Computed values

Cu₂PbPAs (P4mm) | LDA | density of states within about 0.2 eV of the Fermi level 0.356 states/eV per atom
monoclinic hafnium oxide (P2₁/c), (010)-plane biaxial strain: +1% | PBEsol | electron effective mass 1.55 electron masses